* rhombohedral ZnSnF6(11-20) with a rhombohedral LiNbO3(11-20) overlayer: r2SCAN+rVV10 work of separation 0.981 J/m², shortest distance across 1.90 Å, interface dipole -1.34 eV
* In0.25Ga0.75As0.1875Sb0.8125/In0.25Al0.75As0.125Sb0.875 heterostructure grown on GaSb(001): HSE06 + spin-orbit coupling electron barrier from the first layer into the second 0.764 eV, hole barrier from the first layer into the second 0.276 eV, theoretical first layer's gap 0.335 eV, theoretical second layer's gap 1.37 eV
* tetragonal PbTiO3(100) with a hexagonal MgTe(11-20) overlayer: r2SCAN+rVV10 work of separation 0.809 J/m², shortest distance across 2.06 Å, interface dipole 1.83 eV
* ordered Mg0.6Zn0.4InNS (#26): an estimate of the branch point (r2SCAN) height of the branch point above the valence-band top 1.58 eV
* face-centered cubic Al(111) on an orthorhombic Ca3VN3(010) substrate: r2SCAN+rVV10 with HSE06 band edges (remark: this method failed a lab check: a barrier's change between two metals on one substrate) electron barrier 0.559 eV, hole barrier 1.35 eV
* Sr4Cd4SbAs3F4 (#99): HSE06 theoretical band gap 1.62 eV
* stannite-type Ag2ZnSnS4(001)/tetragonal InGaP2(001) [zincblende (100)] heterojunction: r2SCAN+rVV10 with HSE06 band edges valence offset (film less substrate) -1.02 eV, conduction offset (film less substrate) -1.47 eV
* LaYScAlO6 (#7): r2SCAN bulk modulus 186 GPa
* hexagonal MoTe2(0001) with a zircon-type CaCrO4(100) overlayer: r2SCAN+rVV10 work of separation 0.332 J/m², shortest distance across 3.15 Å, interface dipole 0.455 eV
* orthorhombic SrHfO3(010)/cubic GaAs(100) heterojunction, lattice match 2: r2SCAN+rVV10 with HSE06 band edges valence offset (film less substrate) -2.72 eV, conduction offset (film less substrate) 1.72 eV
* cubic RbI(100)/B1 KF(100) heterojunction: r2SCAN+rVV10 with HSE06 band edges valence offset (film less substrate) 2.20 eV, conduction offset (film less substrate) -1.59 eV
* Fm-3m CaO(100) on P42/mnm MgTa2O6(100): r2SCAN+rVV10 work of separation 0.395 J/m², shortest distance across 2.61 Å, interface dipole -0.495 eV
* Ru(0001) coating on ZrSiO4(100): r2SCAN+rVV10 spacing 2.03 Å
* rutile-type IrO2(101) on an orthorhombic Bi2TeO6(110) substrate: r2SCAN+rVV10 with HSE06 band edges (remark: this method failed a lab check: a barrier's change between two metals on one substrate) electron barrier 0.477 eV, hole barrier 2.49 eV
* tetragonal Sr4P2O(001) with a cubic BaSe(100) overlayer: r2SCAN+rVV10 work of separation 1.09 J/m², shortest distance across 3.00 Å, interface dipole 0.331 eV
* TaVC (#156): r2SCAN density 10.92 g/cm³, energy above competing phases 58 meV/atom, cohesive energy 7.32 eV/atom, states at Fermi level 0.30 per eV per atom